Computed values

Task: estimate the rev-vdW-DF2 result for the neutral V_Ta defect (site 2 of 2) in PtSnTa2Se8 (space group P3m1) (36-atom simulation cell, with respect to the elemental phases).
Answer: formation energy 2.74 eV

Q: What does DFT-HSE06 give for a neutral O interstitial in ScCoPdZn (space group F-43m) (32-atom cell, from the pure elements) (remark: doubtful: it includes the strain energy of another functional's geometry)?
A: The formation energy is -1.81 eV.

Q: What does DFT-r2SCAN give for a neutral Cl vacancy (site 1 of 2) in RuCl2Br (space group Cc) (32-atom cell, from the pure elements) (remark: doubtful: it includes the strain energy of another functional's geometry)?
A: The formation energy is 2.56 eV.

Q: What does DFT-PBEsol give for the neutral O_i defect in ScAuSi (space group P-6m2) (24-atom simulation cell, with respect to the elemental phases) (remark: doubtful: the cell, or its vacuum, may be too small for this result)?
A: The formation energy is -3.02 eV.

Task: estimate the DFT-r2SCAN result for the neutral V_P defect (3-fold site) in Sc2Ni12P7 (space group P-6) (42-atom simulation cell, with respect to the elemental phases).
Answer: formation energy 1.83 eV

Task: estimate the DFT-r2SCAN result for a neutral V interstitial in V2CrGaO6 (space group R3) (40-atom cell, from the pure elements) (remark: doubtful).
Answer: formation energy 1.02 eV

Q: What does DFT-PBEsol give for the neutral As_P defect (site 2 of 3) in Ga6P5As (space group P2) (24-atom simulation cell, with respect to the elemental phases) (remark: doubtful: it relaxed to a cell whose proportions differ from the given one's by over 8%)?
A: The formation energy is 0.25 eV.

Q: What does DFT-PBEsol give for the neutral V_B defect (site 3 of 4) in GaB4P4Sb (space group Imm2) (50-atom simulation cell, with respect to the elemental phases)?
A: The formation energy is 2.69 eV.

Q: What does DFT-PBEsol give for the neutral Hg_i defect in MgHgZn4Te6 (space group Cm) (36-atom simulation cell, with respect to the elemental phases)?
A: The formation energy is 1.04 eV.

Q: What does mBEEF give for a neutral Zr vacancy in Zr2TiGeO8 (space group C222) (48-atom cell, from the pure elements) (remark: doubtful: it includes the strain energy of another functional's geometry)?
A: The formation energy is 15.92 eV.

Task: estimate the DFT-PBEsol result for a neutral Fr vacancy (8-fold site) in Fr3LuF6 (space group I4/m) (30-atom cell, from the pure elements).
Answer: formation energy 5.52 eV

Task: estimate the PET-OMAD-S (machine-learned potential) result for a neutral Cu vacancy (site 2 of 2) in Cu3SiTe4 (space group I-42m) (32-atom cell, from the pure elements).
Answer: formation energy 0.41 eV